| formula | symmetry | functional | result |
|---|---|---|---|
| Sr3As2O | Pbam | r2SCAN+rVV10 shifted to the HSE06 gap | refractive index at long wavelengths 2.62; electronic permittivity 6.87; refractive index at 589 nm 2.97; birefringence at long wavelengths 0.193; birefringence at 589 nm 0.319; onset of direct absorption at 1 per μm 1.75 eV |
| RbNaRuO4 | P21/m | r2SCAN shifted to the HSE06 gap | refractive index at long wavelengths 1.84; electronic permittivity 3.38; refractive index at 589 nm 1.92; birefringence at long wavelengths 0.090; birefringence at 589 nm 0.101; onset of direct absorption at 1 per μm 2.69 eV |
| AgAs2Br | P3m1 | r2SCAN+rVV10 shifted to the HSE06 gap | refractive index at long wavelengths 3.21; electronic permittivity 10.3; refractive index at 589 nm 3.64; birefringence at long wavelengths 0.009; birefringence at 589 nm 0.486; onset of direct absorption at 1 per μm 1.51 eV |
| Na2NiOsO6 | P21/c | r2SCAN+U shifted to the HSE06 gap | refractive index at long wavelengths 2.81; electronic permittivity 7.91; refractive index at 589 nm 3.59; birefringence at long wavelengths 0.029; birefringence at 589 nm 0.063; onset of direct absorption at 1 per μm 2.15 eV |
| ZnMnF6 | R-3 | r2SCAN+U shifted to the HSE06 gap | refractive index at long wavelengths 1.69; electronic permittivity 2.85; refractive index at 589 nm 1.72; birefringence at long wavelengths 0.015; birefringence at 589 nm 0.017; Abbe number 27 |
| Na4Co3PaO8 | C2/m | r2SCAN+U shifted to the HSE06 gap | refractive index at long wavelengths 2.00; electronic permittivity 4.01; refractive index at 589 nm 2.15; birefringence at long wavelengths 0.302; birefringence at 589 nm 0.548; onset of direct absorption at 1 per μm 2.31 eV |
| Ba2PmMoO6 | C2/m | r2SCAN+U shifted to the HSE06 gap | refractive index at long wavelengths 2.21; electronic permittivity 4.86; refractive index at 589 nm 2.28; birefringence at long wavelengths 0.053; birefringence at 589 nm 0.053; onset of direct absorption at 1 per μm 3.06 eV |
| SrEuI4 | P2/m | r2SCAN+rVV10 shifted to the HSE06 gap | refractive index at long wavelengths 1.83; electronic permittivity 3.34; refractive index at 589 nm 1.87; birefringence at long wavelengths 0.033; birefringence at 589 nm 0.043; Abbe number 24 |
| CdCoF6 | R-3 | r2SCAN+U shifted to the HSE06 gap | refractive index at long wavelengths 1.76; electronic permittivity 3.08; refractive index at 589 nm 1.81; birefringence at long wavelengths 0.011; birefringence at 589 nm 0.015; Abbe number 19 |
| UO2Br2·3H2O | P21/c | r2SCAN+rVV10 shifted to the HSE06 gap | refractive index at long wavelengths 1.76; electronic permittivity 3.11; refractive index at 589 nm 1.82; birefringence at long wavelengths 0.021; birefringence at 589 nm 0.044; Abbe number 16 |
| La(SH)3 | P63/m | r2SCAN shifted to the HSE06 gap | refractive index at long wavelengths 2.11; electronic permittivity 4.43; refractive index at 589 nm 2.18; birefringence at long wavelengths 0.018; birefringence at 589 nm 0.027; Abbe number 20 |
| Li2(OH)At | Pnma | r2SCAN shifted to the HSE06 gap | refractive index at long wavelengths 1.77; electronic permittivity 3.13; refractive index at 589 nm 1.82; birefringence at long wavelengths 0.058; birefringence at 589 nm 0.061; Abbe number 23 |